## Sr2InRuO6 in P2_1/c
r²SCAN results
current spin polarization P (maximized over direction): 0.0 %
largest altermagnetic band splitting: 0.00 eV
avg. altermagnetic splitting ΔE_avg: 0.000 eV
E(lowest non-altermagnetic order) − E(lowest altermagnetic order): -1.5 meV per magnetic atom

## MnTl2SnPo4 in I-42m
r²SCAN+rVV10 results
current spin polarization P (maximized over direction): 0.0 %
largest altermagnetic band splitting: 0.00 eV
avg. altermagnetic splitting ΔE_avg: 0.000 eV

## MnF2 in Fd-3m
r²SCAN+U results
current spin polarization P (maximized over direction): 0.0 %
largest altermagnetic band splitting: 0.00 eV
avg. altermagnetic splitting ΔE_avg: 0.000 eV

## Rb2Co3S4 in Ibam
r²SCAN results
current spin polarization P (maximized over direction): 0.0 %
largest altermagnetic band splitting: 0.00 eV
avg. altermagnetic splitting ΔE_avg: 0.000 eV

## Cd2MnS3 in Cm
r²SCAN results
current spin polarization P (maximized over direction): 0.0 %
largest altermagnetic band splitting: 0.00 eV
avg. altermagnetic splitting ΔE_avg: 0.000 eV

## BiMnO(AsO4) in C2/c
r²SCAN+U results
current spin polarization P (maximized over direction): 0.0 %
largest altermagnetic band splitting: 0.00 eV
avg. altermagnetic splitting ΔE_avg: 0.000 eV
E(lowest non-altermagnetic order) − E(lowest altermagnetic order): -3.5 meV per magnetic atom

## CoF4 in I41md
r²SCAN+U results
current spin polarization P (maximized over direction): 0.0 %
largest altermagnetic band splitting: 0.00 eV
avg. altermagnetic splitting ΔE_avg: 0.000 eV
E(lowest non-altermagnetic order) − E(lowest altermagnetic order): -1.6 meV per magnetic atom